r²SCAN gives Y-substituted m-phase Hf<sub>0.25</sub>Zr<sub>0.75</sub>O<sub>2</sub> (P21/c) with an Y cation fraction of 6.25% and a compensating O-vacancy fraction of 1.56% (fully relaxed, single Zr<sub>23</sub>Hf<sub>7</sub>Y<sub>2</sub>O<sub>63</sub> SQS) a mean static permittivity (at fixed strain) of 19.1, a lowest principal static permittivity (at fixed strain) of 16.3, a middle principal static permittivity (at fixed strain) of 19.7 and a highest principal static permittivity (at fixed strain) of 21.3.
LDA predicts that perovskite BaTiO<sub>3</sub> with 1 K for Ba and 1 Ta for Ti per 8 formula units (one SQS cell, no residual stress, Cm, pseudocubic axes a ≤ b ≤ c, single domain, 0 K, strain held fixed) (remark: the same calculation in r2SCAN+rVV10 missed its lab check; the cell is polar, so this may be a frozen ferroelectric's response) has a mean static permittivity of 69.4, a static permittivity along a of 71.4, a static permittivity along b of 71.4 and a static permittivity along c of 65.3.
HSE06 predicts that monoclinic (P21/c) Hf0.5Zr0.5O2 with Zn on 6.25% of the cation sites and W on 6.25% of the cation sites (stress-free, one quasi-random Hf14Zr14Zn2W2O64 cell) has a mean static permittivity (at fixed strain) of 19.8, a lowest principal static permittivity (at fixed strain) of 16.5, a middle principal static permittivity (at fixed strain) of 20.8 and a highest principal static permittivity (at fixed strain) of 22.1.
PBEsol gives rutile TiO2 with 1 In for Ti and 1 Sb for Ti in 16 formula units (lowest arrangement found, stress-free, space group Cm, the ideal rutile cell's axes a ≤ b, single domain at 0 K and fixed strain) (remark: the same calculation in r2SCAN+rVV10 missed its lab check; the rutile cell can't hold a distortion that may lower it; a very soft mode makes the permittivity uncertain along one axis; functionals disagree over twofold along one direction; functionals disagree on whether it's polar; the cell is polar, so this may be a frozen ferroelectric's response; undoped rutile TiO2 comes out much too soft) a mean static permittivity of 740, a static permittivity along a of 970, a static permittivity along b of 970 and a static permittivity along c of 273.
r²SCAN+rVV10 gives Hf<sub>0.5</sub>Zr<sub>0.5</sub>O<sub>2</sub> in the monoclinic P21/c phase with cation-site fractions of 12.5% La and 6.25% Ti and a compensating O-site vacancy fraction of 3.12% (fully relaxed, single Hf<sub>13</sub>Zr<sub>13</sub>La<sub>4</sub>Ti<sub>2</sub>O<sub>62</sub> SQS) a mean static permittivity (at fixed strain) of 21.8, a lowest principal static permittivity (at fixed strain) of 17.7, a middle principal static permittivity (at fixed strain) of 23.2 and a highest principal static permittivity (at fixed strain) of 24.3.
PBEsol gives rutile TiO<sub>2</sub> codoped with 1 Bi_Ti and 1 F_O per 16 f.u. (lowest-energy configuration found, relaxed to zero stress, space group P1, ideal rutile axes with a ≤ b, single domain at 0 K and constant strain) (remark: the same calculation in r2SCAN+rVV10 missed its lab check; the rutile cell can't hold a distortion that may lower it; a very soft mode makes the permittivity uncertain along one axis; functionals disagree on whether it's polar; the cell is polar, so this may be a frozen ferroelectric's response; undoped rutile TiO2 comes out much too soft) a mean static permittivity of 237, a static permittivity along a of 169, a static permittivity along b of 155 and a static permittivity along c of 388.
PBEsol predicts that perovskite BaTiO<sub>3</sub>:Bi,Na (1 Bi_Ba + 1 Na_Ba per 8 f.u.) (most stable arrangement identified, unstressed, Cm (No. 8), pseudo-cubic frame a ≤ b ≤ c, mechanically clamped monodomain at 0 K) (remark: the same calculation in r2SCAN+rVV10 missed its lab check; a very soft mode makes the permittivity uncertain along one axis; functionals give different space groups; the cell is polar, so this may be a frozen ferroelectric's response) has a mean static permittivity of 260, a static permittivity along a of 378, a static permittivity along b of 378 and a static permittivity along c of 22.4.
r²SCAN predicts that Pca2₁ HfO<sub>2</sub> with 6.25% Y on cation sites and 3.12% H on anion sites (fully relaxed, single Hf<sub>30</sub>Y<sub>2</sub>O<sub>62</sub>H<sub>2</sub> SQS) has a mean static permittivity (at fixed strain) of 21.4, a static permittivity along the long axis a (at fixed strain) of 18.9, a static permittivity along b (at fixed strain) of 22.9 and a static permittivity along the polar axis c (at fixed strain) of 22.6.
PBEsol predicts that Pr-doped tetragonal (P42/nmc) ZrO<sub>2</sub> with Pr on 18.8% of cation sites and compensating vacancies on 4.69% of O sites (fully relaxed, single Zr<sub>26</sub>Pr<sub>6</sub>O<sub>61</sub> SQS) (remark: the same calculation in r2SCAN+rVV10 missed its lab check; the tetragonal cell is distorted, and is tetragonal only on average; nearer to cubic than to tetragonal) has a mean static permittivity (at fixed strain) of 33.7, a lowest principal static permittivity (at fixed strain) of 30.1, a middle principal static permittivity (at fixed strain) of 32.9 and a highest principal static permittivity (at fixed strain) of 37.9.
PBEsol gives a (101)-oriented TiO<sub>2</sub>/HfO<sub>2</sub> superlattice in the rutile structure (3 and 1 cation planes in turn, stress-free, space group Pc, the ideal rutile cell's axes, single domain at 0 K and fixed strain) (remark: the same calculation in r2SCAN+rVV10 missed its lab check; the rutile cell can't hold a distortion that may lower it; functionals disagree on whether it's polar; the cell is polar, so this may be a frozen ferroelectric's response; undoped rutile TiO2 comes out much too soft) a mean static permittivity of 145, a static permittivity normal to the layers of 114, a static permittivity along a of 135, a static permittivity along b of 149 and a static permittivity along c of 150.
PBEsol predicts that ZrO<sub>2</sub>:Sc (Pca2₁, 12.5% cation-site substitution, 3.12% of O sites vacant for charge balance) ((111) film, 0% biaxial strain, one Zr<sub>28</sub>Sc<sub>4</sub>O<sub>62</sub> SQS) (remark: not checked against measurements) has a mean static permittivity (at fixed strain) of 32.6, a static permittivity normal to the film (at fixed strain) of 31.8, a mean optical permittivity of 5.39, a static permittivity along the long axis a (at fixed strain) of 22.7, a static permittivity along b (at fixed strain) of 29.0 and a static permittivity along the polar axis c (at fixed strain) of 46.1.
r²SCAN gives Pca2₁ Hf<sub>0.5</sub>Zr<sub>0.5</sub>O<sub>2</sub> with 3.12% Sc on cation sites and 1.56% F on anion sites (fully relaxed, single Zr<sub>16</sub>Hf<sub>15</sub>ScO<sub>63</sub>F SQS) a mean static permittivity (at fixed strain) of 23.4, a static permittivity along the long axis a (at fixed strain) of 20.4, a static permittivity along b (at fixed strain) of 25.2 and a static permittivity along the polar axis c (at fixed strain) of 24.6.